Simulation summary

alpha-quartz SiO2 [P3221], N on O's site next to P on Si's site, charge -1, spin 1/2, about C1 symmetry, nucleus: P with 1 N at 1.56 Å and 3 O at 1.65 to 1.79 Å, part of the defect and with the most spin | DD-PBE0 on HSE06 geometries (remark: this charge is never the stable one) | integrated spin magnetization in the atom's Voronoi volume 0.499 electrons
unsupported 8-cation-layer (100) slab cleaved from ferroelectric o-HfO₂ (Pca21), polar axis c, with 2 H2O taken up on each face per 25 Å² cell | r2SCAN+rVV10 (remark: not checked against measurements) | average bond length in cation layer 1 from the surface (averaged over both surfaces) 2.126 angstrom | average bond length in cation layer 2 from the surface (averaged over both surfaces) 2.128 angstrom | average bond length in cation layer 3 from the surface (averaged over both surfaces) 2.130 angstrom | average bond length in cation layer 4 from the surface (averaged over both surfaces) 2.130 angstrom